DFT results

crystal; symmetry; system; method; E_vac − E_F [eV]
(110) tetragonal BiNa surface; P4/mmm; d_slab = 4.8 Å; GGA-PBE; 2.56
MgI2; -; substitutional tellurium on the iodine site in a sheet, 1 of 24 replaced; GGA-PBEsol; 6.00
(010) orthorhombic MnNb surface; Cmmm; d_slab = 11.3 Å; GGA-PBE; 4.40
(100) orthorhombic Mo3WC4 surface; Imm2; d_slab = 7.2 Å; rev-vdW-DF2; 4.65
(110) tetragonal TiTaC2 surface; P4/mmm; d_slab = 11.0 Å; GGA-PBE; 3.65
(110) orthorhombic Ni2CoFe surface; Pmmm; d_slab = 6.0 Å; GGA-PBE; 5.05
NiPt2Te3; -; (100)-oriented slab, about 8 Å thick, orientation given in the ordered crystal's axes, with selenium in place of the outermost tellurium; GGA-PBE; 4.87
FeB-type HfSi; Pnma; (100) surface, 17.2 Å film; GGA-PBEsol; 2.48
(0001) hexagonal SnGe surface; P-6m2; slab thickness 14.4 Å, H-passivated; GGA-PBE; 4.48
(100) orthorhombic NbTiO4 surface; Imm2; d_slab = 3.9 Å; DFT-LDA; 3.90
(100) monoclinic Co2GeSi surface; P21; d_slab = 9.1 Å; GGA-PBEsol; 4.60
(010) orthorhombic MoWGe2Si2 surface; Amm2; d_slab = 7.0 Å; r2SCAN+SOC; 4.36
(100) tetragonal Ag2Y surface; I4/mmm; d_slab = 7.3 Å; DFT-LDA; 3.64
AgAl; R-3m; (10-11) surface, 10.2 Å film; PW91; 3.81
WNi; -; (110)-oriented slab, roughly 9 Å in thickness, outermost W sites occupied by Pt; GGA-PBE; 4.98
anti-CdI2-type Ti2O; P-3m1; (10-10) surface, 12.9 Å film; DFT-LDA; 3.38